DFT results

Calculations on orthorhombic RbCsAu4As2 in F222, #22 with HSE06 yield a theoretical energy band gap of 1.57 eV. Calculations on orthorhombic CsRb3Ge2Cl6Br2 in Amm2, #38 with GW (G₀W₀@PBE) yield a theoretical energy band gap of 2.68 eV. With MGGAC, we obtain for the (110) surface of In2PAs in Pmn21 (8.2 Å film) a theoretical energy band gap of 1.37 eV. With TASK, we obtain for the hexagonal LiSrP(11-20) surface in P6_3/mmc, #194 (slab thickness = 4.3 Å) a theoretical energy band gap of 1.74 eV. Calculations on the (100) surface of Ta3Mo in Pmma (6.9 Å film) with r2SCAN yield a theoretical energy band gap of 0.00 eV. Calculations on a thin (001)-oriented layer of MgYPd (slab thickness of about 13 Å, indexed in the ordered cell, Y atoms nearest the surface replaced with Lu) with AM05 yield a theoretical energy band gap of 0.00 eV. With r2SCAN+rVV10, we obtain for the trigonal RhNi2Te6(11-20) surface in P-31m, #162 (slab thickness = 13.4 Å) a theoretical energy band gap of 0.00 eV. Calculations on tetragonal HfZr2CN2 in I4/mmm, #139 with r2SCAN+rVV10 yield a theoretical energy band gap of 0.00 eV. Calculations on the (101) surface of W5RuIr4 in P4/mmm (10.9 Å film) with SG4 yield a theoretical energy band gap of 0.00 eV. Calculations on tetragonal Y2Sb4O8BrCl in I4/mmm, #139 with r2SCAN yield a theoretical energy band gap of 1.03 eV. Calculations on the tetragonal RbLi2F3(100) surface in I4/mmm, #139 (slab thickness = 7.7 Å) with PBEsol yield a theoretical energy band gap of 5.92 eV. Calculations on rhombohedral ZnIn2S4 (zinc indium sulfide) in R3m, #160 with HSE12 yield a theoretical energy band gap of 1.40 eV. In the lab, ZnIn2S4 (phase not stated) shows a band gap of 2.2 eV.